{"formula": "otherwise H-saturated Si(001)(2×1) containing rebonded SB steps", "case": "reaction PCl3(g) → PCl2* + Cl* (dissociative adsorption) at two neighbouring rebonded atoms at a step's foot (bare Si and bare Si), surface supercell of 4.73 nm²", "xc": "r²SCAN+rVV10", "remark": "this method missed its lab check on barriers; no saddle was found; the barrier from the intact adsorbed state is unknown", "activation energy from the start of the reaction path [eV]": 0.00}
{"formula": "α-cristobalite SiO2(101) terminated by 4.9 non-geminal single silanol groups per nm²", "case": "reaction O-Hf(C5H5)(NMe2)(OH)* + H2O → O-Hf(C5H5)(OH)2* + HNMe2 (co-reactant's ligand exchange; following O-H* + HfCp(NMe2)3 → O-Hf(C5H5)(NMe2)2* + HNMe2 and then O-Hf(C5H5)(NMe2)2* + H2O → O-Hf(C5H5)(NMe2)(OH)* + HNMe2; the grafted Hf is bonded to one O of the surface), surface supercell of 1.63 nm²", "xc": "rev-vdW-DF2//r²SCAN+rVV10", "remark": "r2SCAN+rVV10 missed its lab check on barriers", "surface reaction barrier from the adsorbed reactant, E_act [eV]": 0.33, "transition state energy with respect to the isolated reactants [eV]": -0.37, "reverse reaction barrier relative to the adsorbed product state [eV]": 0.86, "overall reaction barrier, maximum energy rise from any state to a subsequent state, including product desorption [eV]": 0.68}